MS-PBEl gives BaCu4Sb2 (Cmmm) a mean density of states in a window of roughly ±0.2 eV centred on E_F of 0.369 states/eV per atom. PBEsol gives Au5Sn2 (P4/mmm) an elastic tensor component C33 of 130.1 GPa, an elastic tensor component C44 of 29.42 GPa, a Poisson's ratio from the Hill-averaged bulk and shear moduli of 0.421, an aggregate compressional wave velocity V_P of 3.060 km/s, a v_t (polycrystal) of 1.129 km/s and a Debye temperature from elastic constants of 140.8 K. WC gives ZnCoZrSc (No. 99) (+4.5% shear strain between [001] and [100]) a mean density of states in a window of roughly ±0.2 eV centred on E_F of 0.791 states/eV per atom, a mean Fermi velocity ⟨v_F⟩ of 2.542 10⁵ m/s, a degree of spin polarisation around E_F of -0.94 % and a maximum local spin moment of 0.798 μB. PBEsol predicts that ZnAuYLa (No. 216) has an elastic tensor component C44 of 28.10 GPa, a direction-averaged Drude plasma frequency of 4.225 eV, a product of resistivity and electron mean free path, averaged over directions of 13.98 10⁻¹⁶ Ω m², a Poisson's ratio from the Hill-averaged bulk and shear moduli of 0.350, an aggregate compressional wave velocity V_P of 3.473 km/s and a v_t (polycrystal) of 1.670 km/s. HSE06 gives SnCdAg₂Te₄ (No. 121) an average electron effective mass of 0.07 m_0. PBEsol predicts that SnHgAg₂SeS₃ (No. 8) has a frequency of the highest optical mode at Γ in the computed cell of 321.3 1/cm and a mixing enthalpy with respect to I4̄2m Ag₂HgSnS₄ and I4̄2m Ag₂HgSnSe₄ of 0.967 meV atom⁻¹. evGW0@r2SCAN gives stannite SnCdAg₂Se₄ (+1.5% biaxial strain in the (110) plane) a theoretical E_g^dir of 0.499 eV. PET-MAD-S 1.6 (machine-learned potential) gives Cd₂Au₂YMg (No. 164) (remark: without LO-TO splitting) a highest optical phonon frequency at Γ of 227 1/cm. SevenNet-l3i5 (machine-learned potential) gives GeTl2Se2O8 (R-3m) a lowest zone-centre optic mode frequency (negative when imaginary) of -94.72 1/cm. PBEsol gives Bi₃Mg₂As (No. 5) (remark: without LO-TO splitting) a highest optical phonon frequency at Γ of 267 1/cm. r2SCAN gives Mn₃V (No. 221) a theoretical bandgap of 0.00 eV. vdW-DF3-opt1 predicts that CdI2-type hafnium diselenide (+1.6% uniaxial strain along [1-100]) (remark: without LO-TO splitting) has a highest optical phonon frequency at Γ of 213 1/cm. optB88-vdW predicts that AgGeSeS₂ (No. 12) (-1.5% biaxial strain in the (001) plane) has a mean density of states in a window of roughly ±0.2 eV centred on E_F of 0.572 states/eV per atom. PBEsol predicts that Rb2AgAlCl6 (Fm-3m) has a mean clamped-ion dielectric constant of 3.398, a zero-frequency electronic refractive index (directional average) of 1.843 and a refractive index difference n_e − n_o of 0.000. PBEsol gives AgCo₂Zr₂ (No. 12) a V/N of 16.0 Å³/atom. OFR2 gives AlTa (No. 129) a V/N of 17.0 Å³/atom. HSE06 gives HgSnTeSe (No. 8) a V/N of 33.3 Å³/atom. r2SCAN predicts that ScRb₃Cl₆ (No. 148) (remark: doubtful) has an average electron effective mass of 5.47 m_0. rVV10 predicts that NbTa₃C₂N₂ (No. 25) has a mean density of states in a window of roughly ±0.2 eV centred on E_F of 0.562 states/eV per atom. PBEsol gives PbSnSSe (No. 8) (remark: doubtful: the gap is so narrow that the bands may be crossed or inverted) a theoretical bandgap of 0.02 eV. SevenNet-0 (machine-learned potential) predicts that SnZnO2 (I41/amd) (remark: without LO-TO splitting) has a highest optical phonon frequency at Γ of 400 1/cm. HISS+SOC predicts that CdBePo₂ (No. 31) has an average electron effective mass of 0.04 m_0. SevenNet-0 (machine-learned potential) gives K2PdO3 (C2/m) a lowest zone-centre optic mode frequency (negative when imaginary) of 20.69 1/cm. MS-B86bl predicts that normal spinel magnesium aluminate (-2.4% biaxial strain in the (111) plane, other dimensions held) has a theoretical bandgap of 6.09 eV.